Task: estimate the DFT-PBEsol result for tetragonal Y<sub>3</sub>O<sub>4</sub>I (P4/mmm).
Answer: volume 17.5 Å³/atom